DFT results

Task: estimate the r²SCAN+rVV10 result for one W atom on free-standing monolayer 1H-MoS2 with Re in place of one Mo (remark: not checked against measurements; a trap on the path costs more to leave).
Answer: barrier to pass through the sheet from where it lands 2.68 eV

Q: What does HISS + transition-state theory with a kT/h prefactor give for O vacancy near the amorphous SiO$_{2}$/amorphous InGaZnO$_{4}$ interface (0.7 Å into the amorphous InGaZnO4 from interface 2, total charge +2, reaction: H in the O vacancy + H on a nearby anion → the vacancy + H2) (remark: one path at one site in one model; may include a change elsewhere in the stack; not checked against measurements)?
A: The log10 of the zero-point-corrected forward rate per second (at 125 °C) is -7.5, the log10 of the zero-point-corrected forward rate per second (at 400 °C) is 1.1, the log10 of the zero-point-corrected reverse rate per second (at 125 °C) is 5.0 and the log10 of the zero-point-corrected reverse rate per second (at 400 °C) is 8.5.

Task: estimate the transition-state theory on r²SCAN+rVV10 result for bis(cyclopentadienyl)dimethylhafnium adsorbed on a full inhibitor layer of trimethoxy(propyl)silane (bound by Si(nPr)(OMe)3 + H* → SiC5H13O2* + CH4O; 2.5 per nm²) on amorphous HfO$_{2}$ with 6.7 OH per 100 Å² of surface (surface cell area 1.19 nm²) (remark: not checked against measurements; one patch of a glass that a learned potential made; with estimated vibrations).
Answer: Arrhenius activation energy of molecular desorption (250 °C) 0.55 eV, log10 of the prefactor of molecular desorption in s⁻¹ (250 °C) 17.8, log10 of the rate constant of molecular desorption in s⁻¹ (150 °C) 11.2 and log10 of the rate constant of molecular desorption in s⁻¹ (250 °C) 12.5

Task: estimate the rev-vdW-DF2 result for the elementary step *HF → *F + *H on Rh(211) (remark: not checked against measurements).
Answer: reaction energy (each species adsorbed separately) -0.64 eV

Task: estimate the HSE06 + Boltzmann transport with a constant mean free path result for Zr$_{2}$CuS$_{4}$ (No. 227) (crystal structure from r2SCAN) (remark: not checked against measurements).
Answer: transverse orbital magnetoresistance Δρ/ρ (averaged over three axes, with field times mean free path at 100 T nm) 0.53 %, transverse orbital magnetoresistance Δρ/ρ (averaged over three axes, with field times mean free path at 1000 T nm) 18 %, longitudinal orbital magnetoresistance Δρ/ρ (averaged over three axes, with field times mean free path at 100 T nm) 0.043 % and longitudinal orbital magnetoresistance Δρ/ρ (averaged over three axes, with field times mean free path at 1000 T nm) 1.1 %

Task: estimate the optB88-vdW//rev-vdW-DF2 result for a layer of adsorbed Al(CH$_{3}$) on aluminum-terminated Al$_{3}$Ti (110) (supercell area of 1.4 nm²) (remark: not checked against measurements; at best metastable in rev-vdW-DF2).
Answer: mean formation energy per adsorbate (12.1 per nm², against Al(s), CH4(g) and H2(g)) 0.65 eV and mean formation energy per adsorbate (12.9 per nm², against Al(s), CH4(g) and H2(g)) 0.77 eV

Task: estimate the r²SCAN ΔSCF on r²SCAN+rVV10 geometries result for an I atom (bonded to Si, and to 2 Ru and Al of the surface; one of 2 alike) of intact adsorbed SiI4 on bare RuAl(110) surface (1.00 nm⁻² coverage) (remark: its lab check passed, but had no case like this; at best metastable, as a reacted form is lower).
Answer: core-level I 3d5/2 binding energy (from the Fermi level, calibrated to one measured line) 619.85 eV

Q: What does scalar-relativistic ωB97M-V give for a single gas-phase pair of neutral I and Bi atoms (lowest state found, E(AB) − E(A) − E(B)) (remark: not checked against measurements; lacks spin-orbit coupling, which matters here)?
A: The interaction energy (2 Å apart) is 5.980 eV, the interaction energy (2.2 Å apart) is 1.044 eV, the interaction energy (2.4 Å apart) is -1.211 eV and the interaction energy (2.6 Å apart) is -2.073 eV.

Q: What does LAK on r²SCAN geometries give for an H atom (of a hydroxyl; nearest O at 0.987 and 1.88 Å; its O has Zn at 2.04 Å (which has 4 O), Zn at 2.09 Å (5 O), In at 2.15 Å (6 O)) at interstitial H (charge +1; as a hydroxyl; nearest metals Zn at 2.4 Å, Zn at 2.5 Å, Zn at 2.6 Å, In at 2.7 Å and Zn at 2.9 Å) in amorphous InGaZnO$_{4}$ (remark: such values missed their lab check, which had only other elements; a learned potential made the glass; includes a lasting rearrangement of the glass)?
A: The quadrupole coupling C_Q of ²H is 0.225 MHz and the field-gradient asymmetry η is 0.03.

Task: estimate the transition-state theory on r²SCAN+rVV10 result for the Cu monomer at an A step (square microfacet) on Ir(111) (remark: this method missed its lab check on barriers).
Answer: rate per path of descending the step by a hop (25 °C) 2.2e+08 s⁻¹, rate per path of descending the step by a hop (100 °C) 1.4e+09 s⁻¹, rate per path of descending the step by a hop (250 °C) 1.2e+10 s⁻¹ and rate per path of descending the step by a hop (400 °C) 3.7e+10 s⁻¹

Q: What does ωB97M(2) with measured sublimation enthalpies give for the reaction Ru(cymene)(chd)(g) + 16 (CH3)2NNH2(g) → Ru(s) + 16 CH3NCH2(g) + 16 HCN(g) + 27 H2(g) (chd: 1,3-cyclohexadiene, cymene: p-cymene) (remark: the same calculation in ωB97M-V missed its lab check)?
A: The reaction enthalpy at 298 K is 22.38 eV.

Task: estimate the optB88-vdW//rev-vdW-DF2 result for AlH(N(CH3)2) adsorbed on Al-terminated θ-CuAl2(001) (remark: the same calculation in rev-vdW-DF2 missed its lab check).
Answer: formation energy (against Al(s), CH4(g), NH3(g) and H2(g)) 0.12 eV